Calculated properties

PBEsol run on NiGaO3 (space group P63/mmc), under biaxial strain of +0.5% in the (11-20) plane finished: magnetic moment = 0.20 μB per atom
AM05 run on MgFe2O3 (space group C2/m) (remark: not the ground state) finished: magnetic moment = 0.00 μB per atom
HSE06 run on Ba4ZnCuO6 (space group C2/m) finished: magnetic moment = 0.08 μB per atom
PBEsol run on Sr2CrSbO6 (space group C2/m) finished: magnetic moment = 0.30 μB per atom